DFT results

Task: estimate the DFT (PBEsol) result for BaGe7P12 in R-3.
Answer: volume 21.2 Å³/atom

Q: What does DFT (PBEsol) give for La substituting for Sr in Sr2Pt3Sn in R-3m (1 in 8)?
A: The substitution energy is -0.51 eV.

Q: What does DFT (r2SCAN) give for CaCu2Zn2 in I4/mmm?
A: The lattice constant a is 4.147 Å and the lattice constant c is 20.16 Å.

Task: estimate the SCAN+rVV10 result for ordered BaHf0.5Zr0.5F6 in C222 (remark: doubtful).
Answer: electron effective mass 8.64 m_e

Task: estimate the hybrid DFT (HSE06) result for V2WMo2 in R-3m (remark: doubtful: it includes the strain energy of another functional's geometry).
Answer: formation energy -0.13 eV/atom

Task: estimate the DFT (r2SCAN) result for Ruddlesden-Popper Rb3Cd2Cl7.
Answer: electron effective mass 0.45 m_e

Q: What does vdW-DF give for I at the S position (site 1 of 3) in Li5GaS4 in P2_1/m (1 out of 16)?
A: The calculated widest gap near the Fermi level is 2.039 eV and the calculated gap between filled and empty levels is 0.294 eV.

Task: estimate the DFT (r2SCAN) result for Te at the Sn position in LN-type ZnSnO3 (1 out of 8).
Answer: lattice constant a 5.298 Å, lattice constant c 14.07 Å, mean distance from the doped site to its 6 nearest neighbours 2.150 Å and change in volume per atom 1.432 %

Q: What does r2SCAN+rVV10 give for Be6NiZn in R-3m?
A: The density of states within about 0.2 eV of the Fermi level is 0.184 states/eV per atom.

Task: estimate the LDA+SOC result for a sheet of YSiTe3 in P-31m (1 layer).
Answer: electron effective mass 0.41 m_e

Q: What does DFT (r2SCAN) give for In at the Sb position in SrRu4Sb12 in Im-3 (1 out of 24)?
A: The substitution energy is 0.89 eV.

Q: What does r2SCAN+rVV10 give for Fe at the Mn position in SrCaMnSe3 in Cmcm (1 out of 6) (remark: not the ground state)?
A: The substitution energy is 1.32 eV.

Q: What does DFT (PBEsol) give for the (111) surface of Co3Pd in Pm-3m (6.2 Å film)?
A: The surface energy is 2.15 J/m2.

Q: What does hybrid DFT (HSE06) give for Sn at the In position (site 2 of 2) in In2GaAl3As6 in P3m1 (1 out of 8) (remark: doubtful)?
A: The substitution energy is 1.41 eV.

Q: What does DFT (r2SCAN) give for Cu at the Zn position in LaPt4Zn in Cmmm (1 out of 6)?
A: The density of states within about 0.4 eV of the Fermi level is 0.415 states/eV per atom.

Q: What does DFT (PBEsol) give for a film with its surfaces parallel to the (110) planes of TiCoNiCu (approximately 8 Å thick)?
A: The lattice constant a is 4.199 Å, the lattice constant b is 5.301 Å, the mean distance to the nearest neighbour is 2.381 Å and the height between the outermost atoms is 6.703 Å.

Task: estimate the hybrid DFT (HSE06) result for a neutral vacancy on the Zn sublattice in Zr3Pd2Zn in P4mm (24-atom cell, μi = μi(pure element)) (remark: doubtful: it includes the strain energy of another functional's geometry).
Answer: formation energy 1.70 eV

Q: What does r2SCAN+SOC give for AgCu5 (110) in P4/mmm (t_film = 7.5 Å) (remark: doubtful: it includes the strain energy of another functional's geometry)?
A: The surface energy is 1.48 J/m2.

Task: estimate the DFT-LDA result for Ir2PtNiAl4 (110) in P4mm (t_film = 10.4 Å) (remark: doubtful: it includes the strain energy of another functional's geometry).
Answer: surface energy 1.98 J/m2

Q: What does r2SCAN+D3(BJ) give for Te substituting for Se (site 1 of 3) in Nb2Mo2S5Se3 in P1 (1 in 6)?
A: The lattice constant a is 3.318 Å, the lattice constant b is 5.744 Å, the lattice constant c is 13.03 Å, the mean distance from the doped site to its 3 nearest neighbours is 2.734 Å and the change in volume per atom is 2.056 %.

Task: estimate the DFT-LDA result for As at the S position in ordered Cd0.25Hg0.75S0.25Te0.75 in Amm2 (1 out of 4).
Answer: substitution energy 1.05 eV

Q: What does r2SCAN+D3(BJ)-ATM give for La2InGe (010) in Amm2 (t_film = 9.2 Å)?
A: The work function is 3.07 eV.

Q: What does EV93 give for Fr2NiCl6 (110) in Fm-3m (t_film = 14.5 Å)?
A: The electron affinity is 5.47 eV.

Task: estimate the r2SCAN+D3(BJ) result for Cs2TlVSe4 (100) in I-42m (t_film = 12.7 Å).
Answer: electron affinity 3.79 eV

Task: estimate the hybrid DFT (HSE06) result for LiLuSTe in P3m1.
Answer: formation energy -1.72 eV/atom

Task: estimate the hybrid DFT (HSE06) result for TaCu (001) in P4/nmm (t_film = 15.1 Å) (remark: doubtful: it includes the strain energy of another functional's geometry).
Answer: surface energy 3.55 J/m2

Q: What does DFT (r2SCAN) give for Zn substituting for N in AgBC4N4 in P-43m (1 in 16)?
A: The net spin moment of the cell is 1 μB.

Q: What does DFT (r2SCAN) give for the (10-11) surface of CaZn2Bi2 in P-3m1 (3.5 Å film)?
A: The surface energy is 0.37 J/m2.

Q: What does DFT (PBEsol) give for Zn at the Cu position (next to 8 Cu and 4 Pt) in Pt2AuCu5 in I4/mmm (1 out of 20)?
A: The substitution energy is -0.73 eV.

Task: estimate the hybrid DFT (HSE06) result for Bi at the W position (site 1 of 3) in VW3N4 in Pmm2 (1 out of 12).
Answer: substitution energy 5.11 eV

Q: What does DFT (PBEsol) give for a two-dimensional structure of SnAt2 in P6_3mc (1L)?
A: The hole mass (harmonic mean over directions) is 0.743 m_e.

Task: estimate the hybrid DFT (HSE06) result for La2AlSi in Pmc2_1.
Answer: density of states within about 0.4 eV of the Fermi level 0.710 states/eV per atom